DFT results

Formula  Space group  System  Functional  Remark  Result
AgCoCl3  -  neutral V_Co defect in a sheet, 20 atoms per supercell  hybrid DFT (HSE06)  not the ground state; doubtful  EA 7.19 eV
Ti3CN2  No. 63  (001) surface, t_film = 8.5 Å  DFT (LDA)  -  electronic density of states near the Fermi level (within about 0.2 eV) 0.319 states/eV per atom
SnZnSeTe  -  neutral V_Zn defect in a sheet, 36-atom supercell, referenced to the pure elements  r²SCAN+SOC  doubtful: it includes the strain energy of another functional's geometry  formation energy 1.80 eV
Ta4V5WC5  P3m1  -  r²SCAN+D3(BJ)-ATM  -  electronic density of states near the Fermi level (within about 0.4 eV) 0.405 states/eV per atom
TiMoCo6  No. 123  Fe_Co defect (next to 8 Co, 2 Mo and 2 Ti), 1/24 substitution  DFT (r2SCAN)  -  spin polarization P close to the Fermi level -61.78 %; largest local spin magnetic moment μ_spin 2.302 μB
Sc2AgGa  No. 123  -  DFT-PBEsol  -  C13 79.99 GPa; C33 115.9 GPa; C44 63.22 GPa; polycrystalline Poisson's ratio ν (Hill average) 0.308; polycrystalline P-wave velocity 4.886 km s⁻¹; transverse wave speed cT in a polycrystalline solid 2.572 km s⁻¹
Hf2MoPtSi2  No. 31  (100) surface, t_film = 11.1 Å  DFT (r2SCAN)  -  mean NN distance 2.534 angstrom; vertical distance between the film's topmost and bottommost nuclei 9.587 angstrom; minimum atomic pair distance r_min 2.351 angstrom
YZr4N4  No. 87  -  PET-OMAD-S (machine-learned potential)  -  C44 93.69 GPa; polycrystalline Poisson's ratio ν (Hill average) 0.238; polycrystalline P-wave velocity 7.130 km s⁻¹; transverse wave speed cT in a polycrystalline solid 4.182 km s⁻¹; elastic-constant Debye temperature TD 577.7 K